{"formula": "α-quartz SiO2(10-10) with 7.6 vicinal silanols per nm²", "case": "etch step (*O)3Si(OH) + HF(g) + HF(g) → (*O)3SiF + HF(g) + H2O(g) (HF replacing OH, with a second HF as the proton's relay), 1.31 nm² supercell", "xc": "rev-vdW-DF2//r2SCAN+rVV10", "remark": "r2SCAN+rVV10 missed its lab check on barriers", "barrier height ΔE‡ above the adsorbed pre-reaction complex [eV]": 1.02, "transition-state energy minus the sum of the isolated reactant energies [eV]": -0.09, "transition-state energy relative to the adsorbed products [eV]": 0.82, "overall Ea (max. rise from any state to a later one, incl. desorption) [eV]": 1.18}
{"formula": "Si(111) with one F on each top Si atom", "case": "etch step ClF(g) → Cl (on the site's own Si) + F (on the site's own Si), with the surface's Si-Si (the named bond) and Si-F parted (the first reaction of ClF near the Si-Si back bond of (*Si)3SiF), surface unit cell of 1.15 nm²", "xc": "r2SCAN+rVV10", "remark": "this method missed its lab check on barriers; another bond may react more easily", "barrier height measured from the adsorbed state [eV]": 0.47, "relative energy of the transition state, with the separated reactants as zero [eV]": 0.29, "Eb,rev [eV]": 4.30, "Ea,overall (largest rise from any state to a later one) [eV]": 0.47}